Computed values

compound	space group	functional	bulk modulus B<sub>0</sub> [GPa]
Li<sub>3</sub>V<sub>5</sub>O<sub>10</sub>	P-1	r2SCAN+U	97
Y<sub>2</sub>AuSn	Amm2	DFT-PBEsol	80